1. Ba2ZrTiO6 (P4/mmm), -0.5% biaxial strain in the (100) plane: GGA-PBEsol wavenumber of the lowest-lying optical phonon at the Brillouin zone centre (negative if imaginary) -285.7 1/cm
2. Al₅Zn₂ (C2/m), -1.5% biaxial strain in the (001) plane: MACE-MPA-0 (machine-learned potential) strain energy 2.084 meV atom⁻¹, mean in-plane stress σ∥ (positive = tensile) -1.391 GPa
3. zinc-blende CdTe (F-43m): r²SCAN modulus of rigidity (Hill average) 14.43 GPa, Hill Young's modulus EH 38.74 GPa, second-order elastic constant C11 52.45 GPa, second-order elastic constant C12 35.23 GPa, second-order elastic constant C44 20.40 GPa; vs measured: shear modulus 14.2 GPa, Young's modulus 37 GPa (zincblende), C11 53.3 GPa (single crystal, 293 K, ultrasonic), C12 36.81 GPa (zincblende, 298 K), C44 20.2 GPa (300 K)
4. MgSnO2 (P4mm): LDA calculated minimum vertical band gap 1.868 eV
5. Al₃Zn₂ (C2/m): GGA-PBEsol cell parameter a 9.283 Å, unit-cell parameter b 2.804 Å, unit-cell parameter c 6.901 Å, ρ 4.526 g cm⁻³, average nearest-neighbor distance ⟨dNN⟩ 2.778 Å, interaxial angle β in the conventional cell 120.1 deg
6. MoReS4 (P-6m2): revPBE average DOS within approximately ±0.2 eV of the Fermi level 0.563 states/eV per atom
7. Au2PtSnO4 (P-3m1): MACE-MPA-0 (machine-learned potential) V/N 15.3 Å3/atom
8. As₃Ga₅InP₃ (P3m1), at 3 GPa: GGA-PBEsol me* 0.05 m₀
9. CdS₂Zn (P3m1), +1% biaxial strain in the (0001) plane: HSE06 calculated minimum vertical band gap 2.543 eV
10. AgIn₃ (P6₃/mmc): GGA-PBE (remark: doubtful: it includes the strain energy of another functional's geometry) formation energy 0.11 eV per atom
11. Mg3Zn5S8 (Pm): GGA-PBE harmonic average of the effective mass of holes over crystal directions 0.525 m₀
12. Ga3AlP2As2 (Cm), -1.5% uniaxial strain along [001]: GGA-PBE calculated minimum vertical band gap 1.079 eV